When a Te_O center in monoclinic hafnium dioxide [P21/c] (on the O site with 3 Hf neighbours at a mean 2.08 Å, net spin 1 μB at charge +1 and 0 μB at charge 0) is calculated with DFT-HSE06 (remark: it has rearranged away from the named sites; one charge is never the lowest (negative U); such barriers missed their lab check, and real ones can be far lower), the classical activation energy for electron capture at charge +1, from the CC diagram is 0.77 eV and the ΔEb for e⁻ capture (Marcus), initial charge state +1 is 0.96 eV.